First-principles data

At the r2SCAN meta-GGA level, the Mössbauer signal from 99Ru nuclei in RuNa3KO5 (space group #12) shows a Ru IS vs. Ru metal of 0.37 mm/s, an e²qQ for Ru of -2.25 mm/s, an EFG Vzz (Ru) of -29.1 ×10²¹ V/m² and a Ru-site field-gradient asymmetry parameter of 0.06. According to r2SCAN meta-GGA, the Mössbauer signal from 99Ru nuclei in InRuHf2 (space group #123) has a Ru IS vs. Ru metal of 0.04 mm/s, an e²qQ for Ru of 0.25 mm/s, an EFG Vzz (Ru) of 3.23 ×10²¹ V/m² and a Ru-site field-gradient asymmetry parameter of 0.00. According to r2SCAN meta-GGA, the Mössbauer signal from 99Ru nuclei in RuCrLaP2 (space group #119) has a Ru IS vs. Ru metal of -0.36 mm/s, an e²qQ for Ru of 0.31 mm/s, an EFG Vzz (Ru) of 3.94 ×10²¹ V/m² and a Ru-site field-gradient asymmetry parameter of 0.00. According to r2SCAN meta-GGA, the 99Ru Mössbauer spectrum of La2RuAl3 (space group P63/mmc) has a Ru IS vs. Ru metal of -0.30 mm/s, an e²qQ for Ru of 0.22 mm/s, an EFG Vzz (Ru) of 2.84 ×10²¹ V/m² and a Ru-site field-gradient asymmetry parameter of 0.00. At the r2SCAN meta-GGA level, the Mössbauer signal from 99Ru nuclei in InRuMg2 (space group #44) shows a Ru IS vs. Ru metal of -0.65 mm/s, an e²qQ for Ru of 0.36 mm/s, an EFG Vzz (Ru) of 4.65 ×10²¹ V/m² and a Ru-site field-gradient asymmetry parameter of 0.12. According to r2SCAN meta-GGA, the Mössbauer signal from 99Ru nuclei in Ru2YbP2 (space group #139) has a Ru IS vs. Ru metal of -0.43 mm/s, an e²qQ for Ru of 0.11 mm/s, an EFG Vzz (Ru) of 1.36 ×10²¹ V/m² and a Ru-site field-gradient asymmetry parameter of 0.00. At the r2SCAN meta-GGA level, the Mössbauer signal from 99Ru nuclei in Ru2MgBa3O9 (space group #164) shows a Ru IS vs. Ru metal of 0.00 mm/s, an e²qQ for Ru of -0.05 mm/s, an EFG Vzz (Ru) of -0.62 ×10²¹ V/m² and a Ru-site field-gradient asymmetry parameter of 0.00. At the r2SCAN meta-GGA level, the Mössbauer signal from 99Ru nuclei in RuMoSi (space group #62) shows a Ru IS vs. Ru metal of -0.19 mm/s, an e²qQ for Ru of 0.12 mm/s, an EFG Vzz (Ru) of 1.61 ×10²¹ V/m² and a Ru-site field-gradient asymmetry parameter of 0.65. According to r2SCAN meta-GGA, the Mössbauer signal from 99Ru nuclei in Ru2ThB2 (space group #70) has a Ru IS vs. Ru metal of 0.03 mm/s, an e²qQ for Ru of 0.91 mm/s, an EFG Vzz (Ru) of 11.8 ×10²¹ V/m² and a Ru-site field-gradient asymmetry parameter of 0.28. At the r2SCAN meta-GGA level, the Mössbauer signal from 99Ru nuclei in Al2CuRu (space group #67) shows a Ru IS vs. Ru metal of -0.44 mm/s, an e²qQ for Ru of -0.73 mm/s, an EFG Vzz (Ru) of -9.42 ×10²¹ V/m² and a Ru-site field-gradient asymmetry parameter of 0.03. At the r2SCAN meta-GGA level, the 99Ru Mössbauer spectrum of LaRuSiN (space group P4/nmm) shows a Ru IS vs. Ru metal of -0.17 mm/s, an e²qQ for Ru of 0.94 mm/s, an EFG Vzz (Ru) of 12.2 ×10²¹ V/m² and a Ru-site field-gradient asymmetry parameter of 0.00. At the r2SCAN meta-GGA level, the Mössbauer signal from 99Ru nuclei in Ag3RuY10 (space group #194) shows a Ru IS vs. Ru metal of 0.36 mm/s, an e²qQ for Ru of 0.83 mm/s, an EFG Vzz (Ru) of 10.7 ×10²¹ V/m² and a Ru-site field-gradient asymmetry parameter of 0.00. At the r2SCAN meta-GGA level, the Mössbauer signal from 99Ru nuclei in Ru2Ga2Cu3CaO12 (space group #201) shows a Ru IS vs. Ru metal of -0.01 mm/s, an e²qQ for Ru of -0.02 mm/s, an EFG Vzz (Ru) of -0.22 ×10²¹ V/m² and a Ru-site field-gradient asymmetry parameter of 0.00. According to r2SCAN meta-GGA, the Mössbauer signal from 99Ru nuclei in RuBa2TlO6 (space group #12) has a Ru IS vs. Ru metal of 0.00 mm/s, an e²qQ for Ru of 0.03 mm/s, an EFG Vzz (Ru) of 0.34 ×10²¹ V/m² and a Ru-site field-gradient asymmetry parameter of 0.50. At the r2SCAN meta-GGA level, the Mössbauer signal from 99Ru nuclei in RuUB4 (space group #65) shows a Ru IS vs. Ru metal of -0.19 mm/s, an e²qQ for Ru of 0.17 mm/s, an EFG Vzz (Ru) of 2.18 ×10²¹ V/m² and a Ru-site field-gradient asymmetry parameter of 0.62. At the r2SCAN meta-GGA level, the Mössbauer signal from 99Ru nuclei in RuIn3K3O8 (space group #166) shows a Ru IS vs. Ru metal of -0.26 mm/s, an e²qQ for Ru of -1.52 mm/s, an EFG Vzz (Ru) of -19.6 ×10²¹ V/m² and a Ru-site field-gradient asymmetry parameter of 0.00. At the r2SCAN meta-GGA level, the 99Ru Mössbauer spectrum of Nd2MgRuO6 (space group P21/c) shows a Ru IS vs. Ru metal of -0.24 mm/s, an e²qQ for Ru of 1.35 mm/s, an EFG Vzz (Ru) of 17.4 ×10²¹ V/m² and a Ru-site field-gradient asymmetry parameter of 0.56. At the r2SCAN+rVV10 level, the Mössbauer signal from 99Ru nuclei in RuLiCl2F4 (space group #113) shows a Ru IS vs. Ru metal of -0.03 mm/s and an e²qQ for Ru of 0.04 mm/s. According to r2SCAN meta-GGA, the 99Ru Mössbauer spectrum of Ca2NiRuSi2 (space group P-4m2) has a Ru IS vs. Ru metal of -0.21 mm/s, an e²qQ for Ru of -0.09 mm/s, an EFG Vzz (Ru) of -1.14 ×10²¹ V/m² and a Ru-site field-gradient asymmetry parameter of 0.00. According to r2SCAN+rVV10, the Mössbauer signal from 99Ru nuclei in RuLa4N (space group #12) has a Ru IS vs. Ru metal of 0.33 mm/s, an e²qQ for Ru of 0.74 mm/s, an EFG Vzz (Ru) of 9.52 ×10²¹ V/m² and a Ru-site field-gradient asymmetry parameter of 0.13. At the r2SCAN meta-GGA level, the Mössbauer signal from 99Ru nuclei in RuFe2Ge (space group #47) shows a Ru IS vs. Ru metal of -0.38 mm/s, an e²qQ for Ru of -0.38 mm/s, an EFG Vzz (Ru) of -4.89 ×10²¹ V/m² and a Ru-site field-gradient asymmetry parameter of 0.66. At the r2SCAN meta-GGA level, the 99Ru Mössbauer spectrum of NaSr3RuO6 (space group R-3c) shows a Ru IS vs. Ru metal of 0.06 mm/s, an e²qQ for Ru of 0.00 mm/s, an EFG Vzz (Ru) of -0.061 ×10²¹ V/m² and a Ru-site field-gradient asymmetry parameter of 0.00. According to r2SCAN meta-GGA, the Mössbauer signal from 99Ru nuclei in ordered Hf0.5Ti0.5Ru (space group #123) has a Ru IS vs. Ru metal of -0.04 mm/s, an e²qQ for Ru of 0.01 mm/s, an EFG Vzz (Ru) of 0.129 ×10²¹ V/m² and a Ru-site field-gradient asymmetry parameter of 0.00. According to r2SCAN meta-GGA, the 99Ru Mössbauer spectrum of Ba2Ru2Ga5 (space group P4/mmm) has a Ru IS vs. Ru metal of -0.24 mm/s, an e²qQ for Ru of 0.17 mm/s, an EFG Vzz (Ru) of 2.19 ×10²¹ V/m² and a Ru-site field-gradient asymmetry parameter of 0.00.